Simulation summary

gaseous W(CO)(N2), name: carbonyl(dinitrogen)tungsten | ωB97M-V//ωB97X-D3(BJ) (remark: not checked against measurements; a ground state's spin is unsure; spin-contaminated; lacks the spin-orbit correction; not a one-electron transition, so may not be a spectrum's first strong band) | vertical electron affinity (VEA) 1.08 eV
zinc-blende cadmium sulfide, O_i | r2SCAN with HSE06 band edges (remark: a lower state may be missing) | transition level ε(+/0) measured from the VBM 0.71 eV | transition level ε(+/0) measured down from the CBM 1.40 eV
N in place of one Si atom 2.5 Å below the Si-terminated tetragonal MoSi2(112) surface | RPBE on rescaled rev-vdW-DF2 geometries (remark: the same calculation in rev-vdW-DF2 missed its lab check on pure metals; metastable, as a structure with a displaced host atom lies lower) | ΔE for host + NH3(g) → host with N in place of one Si + 3/2 H2(g) + Si(s) 3.17 eV | segregation energy relative to the equivalent site 4.4 Å below the surface (negative if this site is favored) -1.17 eV
alpha-Ga2O3 (space group R-3c), Y on Ga's site, neutral, 1e20 defects/cm³, averaged over directions | r2SCAN + T-matrix and Boltzmann transport (remark: this method missed its lab check) | phonon thermal conductivity at 300 K with mean free paths limited to 20 nm by boundary scattering 5.51 W m⁻¹ K⁻¹ | phonon thermal conductivity at 300 K with mean free paths limited to 100 nm by boundary scattering 8.23 W m⁻¹ K⁻¹ | phonon thermal conductivity at 300 K with mean free paths limited to 1000 nm by boundary scattering 12.0 W m⁻¹ K⁻¹
hexagonal silicon carbide (space group P63mc, #186), C_i at the Si-terminated core of the 90° Shockley partial of a basal-plane dislocation, 4H polytype, Burgers vector 1/3⟨1-100⟩, line along ⟨11-20⟩, glide plane (0001), core structure: glide set, with the double-period reconstruction, one defect per 12.3 Å of line | dielectric-dependent r2SCAN hybrid on r2SCAN geometries (remark: the same calculation in r2SCAN missed its lab check in Si; the core shifts or is rebuilt, so it depends on the defects' spacing) | defect–dislocation interaction energy at defect charge q = 0, with attraction counted as positive 3.63 eV
In–Sb bond cleavage in InCl2(H2O)-SbH2 (a cluster model of InSb) by H3PO4 in aqueous solution, with 3 extra explicit water molecules and 1 M etchant, route where the new group first attaches to the metal | ωB97M-V/SMD//B3LYP-D4 (remark: this method missed its lab check; the change with temperature is unreliable; the metal has fewer neighbors than in many solids, so may react far more easily than its film; the metal may hold too few waters; ωB97M-V's barriers on metals are below measured ones) | activation free energy at 80 °C (largest rise from the reactants or any earlier minimum) 105.9 kJ/mol | log10 of the reaction rate per bond in 1/s from the Eyring equation at 80 °C with 1 M etchant -2.8 | activation free energy at 160 °C (largest rise from the reactants or any earlier minimum) 124.1 kJ/mol | log10 of the reaction rate per bond in 1/s from the Eyring equation at 160 °C with 1 M etchant -2.0
MgCp2 adsorbed on hydroxylated wurtzite ZnO(10-10), with 3.0 terminal OH, 3.0 bridging OH and 3.0 H2O per nm², non-dissociative adsorption, θ = 0.75 nm⁻² | HSE06-D3//r2SCAN+rVV10 (remark: not checked against measurements; partly dissociated, with a bond stretched by over 18%; the gap nearly closes, so it's sensitive to the cell and method; a bond of the surface opens) | adsorption energy, negative when adsorption is favourable -1.40 eV
H_i in a-In-Ga-Zn-O (In:Ga:Zn = 10:1:1), S1 (177-atom structural model) | HSE06 (relaxed in HSE06) + transition-state theory with r2SCAN prefactors (remark: a learned potential made the glass; the activation energy is too high, to judge by measurements) | log10(D [cm²/s]) (q = +1, T = 100 °C) -23.6 | log10(D [cm²/s]) (q = +1, T = 200 °C) -18.7 | log10(D [cm²/s]) (q = +1, T = 300 °C) -15.5 | log10(D [cm²/s]) (q = +1, T = 400 °C) -13.3
diffusion of the N vacancy along the Σ13 (31-40) twin boundary in WC-type TaN | DFT-r2SCAN (remark: not checked against measurements) | segregation energy relative to the same defect in bulk TaN (negative = favourable) -2.57 eV
h-boron nitride (space group P63/mmc, #194), C_B, at the measured lattice, charge +1, D3h symmetry, atom: the defect's C, with 3 N as neighbours | DFT-r2SCAN | largest wavenumber from the one-atom partial Hessian (rest of the lattice frozen) 1202 cm-1 | single-atom vibrational frequency along the axis of intermediate stiffness with all other atoms frozen 1199 cm-1 | lowest principal Einstein frequency of the atom with the rest of the lattice held fixed 688 cm-1
P at the symmetric tilt GB in hcp Ru with boundary plane (20-21) and tilt axis [1-210], segregant areal density 1.39 nm^-2 | RPBE (remark: the same calculation in r2SCAN missed its lab check) | segregation energy at the most stable site, relative to the most stable site in bulk Ru (negative = bound) -1.29 eV
cubic carbon (space group Fd-3m, #227), O_C | DFT-r2SCAN | closest oxygen–carbon distance, charge state +1 1.55 angstrom | displacement of O from the lattice site in charge state +1 0.25 angstrom | closest oxygen–carbon distance, charge state -2 1.37 angstrom | displacement of O from the lattice site in charge state -2 0.45 angstrom